Computed values

compound & system & theory & remark & isotropic hyperfine coupling constant A$_{iso}$ of the 11B nucleus with the most spin density, charge state -1 [MHz] \\
\hline
a Si dangling bond (backed by two Si and one O) with B in place of the Si near the interface of Al2O3 on Si(001) & 0.6 Å into the Si from interface 2, the lower (001) face of Si against Al2O3 & HSE06 & one site in one model; this method missed its lab check & 59.3 \\